Simulation summary

r2SCAN+SOC run on Ta2ZrGe2Si4 (C222) finished: ΔH_f = -0.41 eV/atom
optB88-vdW run on Al2In3AsSb4 (R3m) finished: ΔH_f = -0.20 eV/atom
GGA-PBEsol run on Au4Rb5CsI2 (C2) finished: ΔH_f = -0.58 eV/atom
SCAN+rVV10 run on Al3InP2Sb2 (Cm) finished: ΔH_f = -0.31 eV/atom